1. MoWNbS6 in Cm, monoclinic, atomically thin sheet, 1 layer: PET-MAD-S 1.6 (machine-learned potential) (remark: doubtful: it includes the strain energy of another functional's geometry) energy of formation -1.1 eV per atom
2. Al2NiPt (100) surface in Pmn2_1, orthorhombic, 8.3 Å film: LDA (VWN) density of states within about 0.2 eV of the Fermi level 0.447 states/eV per atom